hydroxylated α-Al2O3 (0001) facet with bridge-bonded OH at a surface concentration of 15.3/nm², O atom (in H2HfO2; bonded to H and Hf; one of 2 alike) of the adsorbed product of the step O-H* + O-Hf(OH)3* → (O)2Hf(OH)2* + H2O (earlier: HfCl4 binds at O-H and loses Cl as HCl, then H2O replaces the grafted group's Cl with OH, releasing HCl (three times)), adsorbed at a surface density of 0.73 × 10¹⁴ per cm² / r2SCAN+rVV10 (remark: the product may have lower forms) / O-H bond distance: 0.96 Å / O-Hf bond distance: 2.00 Å / height above the topmost non-hydrogen atom of the adsorbate-free surface: 2.8 Å
α-cristobalite SiO2(101) with 4.9 single silanols per nm², O atom (in C4H13N2OSn; bonded to H and Sn; accepting an H bond from O, donating an H bond to O) of the adsorbed product of the step O-Sn(NMe2)3* + H2O → O-Sn(NMe2)2(OH)* + HNMe2 (earlier: Sn(NMe2)4 binds at O-H and loses NMe2 as HNMe2), coverage 0.61 per nm² / r2SCAN+rVV10 (remark: the product may have lower forms) / O-H bond distance: 0.97 Å / O-Sn bond distance: 1.98 Å / H···acceptor distance of the hydrogen bond accepted from O: 1.72 Å / H···O hydrogen-bond length (as donor): 2.17 Å / height above the topmost non-hydrogen atom of the adsorbate-free surface: 1.5 Å
hydroxylated monoclinic HfO2(-111), with 2.3 terminal OH and 2.3 bridging OH per nm², surface O atom (bonded to H and 3 Hf; donating an H bond to Cl; 1.1 Å below the adsorbate-free surface's top heavy atom) beside reacted Si(nPr)Cl3 (split into C3H7Cl2Si (on Hf and O) and Cl (on Hf)), coverage 0.76 per nm² / r2SCAN+rVV10 (remark: other products may be lower) / O-H bond distance: 0.98 Å / shortest O–Hf bond length: 2.21 Å / maximum bond distance r_max(O–Hf): 2.43 Å / H···Cl hydrogen-bond length (as donor): 2.31 Å